First-principles data

aqueous [Al(OH)3-NH2]⁻ (before any attack on the bond shown by the dash) was studied in ωB97M-V/SMD//B3LYP-D4 (remark: continuum solvation is poor at so high a charge), where its Wiberg bond order between the central Al and the leaving N equals 0.68, its IAO partial charge of the central Al equals 1.45 e, its IAO partial charge of the leaving nitrogen atom equals -1.14 e, its HOMO energy equals -8.780 eV and its E_LUMO (possibly a diffuse state) equals 0.698 eV.
the intermediate in the aqueous cleavage of the Al-N bond of [Al(OH)3-NH2]⁻ (a cluster model of AlN in an alkali) by H2O2 (keeping its O-O bond) (3 further explicit waters, etchant at 1 mol/L, a path on which the metal first binds the new group; at this point: with the bond whole and a new group other than water on the metal) was studied in ωB97M-V/SMD//B3LYP-D4, where its Wiberg bond order between the central Al and the leaving N equals 0.33, its IAO partial charge of the central Al equals 1.43 e and its IAO partial charge of the leaving nitrogen atom equals -0.80 e.
Within ωB97M-V/SMD//B3LYP-D4, the intermediate in the aqueous cleavage of the Al-N bond of Al(OH)2(H2O)-NHAl(OH)2(H2O) (a cluster model of AlN) by HCl (3 further explicit waters, etchant at 1 mol/L, its parts already together, a path on which the metal first binds the new group; at this point: with the bond whole and a new group other than water on the metal) is found to have a Wiberg bond order between the central Al and the leaving N of 0.46, an IAO partial charge of the central Al of 1.35 e, an IAO partial charge of the leaving nitrogen atom of -1.05 e and a Wiberg index of the Al–Cl bond just formed of 0.75.
Within ωB97M-V/SMD//B3LYP-D4, Al(OH)2(H2O)-NHAl(OH)2(H2O) (AlN cluster model) + F⁻ at TS1 of aqueous Al-N bond cleavage (3 further explicit waters, etchant at 1 mol/L, a path on which the metal first binds the new group; at this point: Al-F forms and 2 H transfers) is found to have a Wiberg bond order between the central Al and the leaving N of 0.43, an IAO partial charge of the central Al of 1.47 e, an IAO partial charge of the leaving nitrogen atom of -1.05 e and a Wiberg index for the partially formed Al-F bond of 0.19.
the transition state in the aqueous cleavage of the Al-N bond of Al(OH)2(H2O)-NHAl(OH)2(H2O) (a cluster model of AlN) by water (helped by NH3) (3 further explicit waters, etchant at 1 mol/L, hydrolysis; at this point: Al-N breaks and H transfer) was studied in ωB97M-V/SMD//B3LYP-D4, where its Wiberg bond order between the central Al and the leaving N equals 0.14, its IAO partial charge of the central Al equals 1.48 e and its IAO partial charge of the leaving nitrogen atom equals -1.07 e.
Within ωB97M-V/SMD//B3LYP-D4, the intermediate in the aqueous cleavage of the Al-N bond of Al(OH)2(H2O)-NHAl(OH)2(H2O) (a cluster model of AlN) by HO2⁻ (keeping its O-O bond) (3 further explicit waters, etchant at 1 mol/L, a path on which the metal first binds the new group; at this point: with the bond whole and a new group other than water on the metal) is found to have a Wiberg bond order between the central Al and the leaving N of 0.47, an IAO partial charge of the central Al of 1.51 e and an IAO partial charge of the leaving nitrogen atom of -1.05 e.
Within ωB97M-V/SMD//B3LYP-D4, the second transition state in the aqueous cleavage of the Al-N bond of Al(OH)2(H2O)-NHAl(OH)2(H2O) (a cluster model of AlN) by H2O2 (keeping its O-O bond) (3 further explicit waters, etchant at 1 mol/L, a path on which the metal first binds the new group; at this point: 2 H transfers) is found to have a Wiberg bond order between the central Al and the leaving N of 0.43, an IAO partial charge of the central Al of 1.46 e and an IAO partial charge of the leaving nitrogen atom of -1.05 e.
the first transition state in the aqueous cleavage of the Al-N bond of Al(OH)2(H2O)-NHAl(OH)2(H2O) (a cluster model of AlN) by NH2OH (by its O) (3 further explicit waters, etchant at 1 mol/L, a path on which the metal first binds the new group; at this point: Al-O forms and H transfer) was studied in ωB97M-V/SMD//B3LYP-D4, where its Wiberg bond order between the central Al and the leaving N equals 0.42, its IAO partial charge of the central Al equals 1.45 e, its IAO partial charge of the leaving nitrogen atom equals -1.05 e and its Wiberg index for the partially formed Al-O bond equals 0.29.
Within ωB97M-V/SMD//B3LYP-D4, the intermediate in the aqueous cleavage of the Al-N bond of [Al(OH)3-NH2]⁻ (a cluster model of AlN in an alkali) by HCl (3 further explicit waters, etchant at 1 mol/L, its parts already together, a path on which the metal first binds the new group; at this point: with the bond whole and a new group other than water on the metal) is found to have a Wiberg bond order between the central Al and the leaving N of 0.34, an IAO partial charge of the central Al of 1.36 e, an IAO partial charge of the leaving nitrogen atom of -0.80 e and a Wiberg index of the Al–Cl bond just formed of 0.51.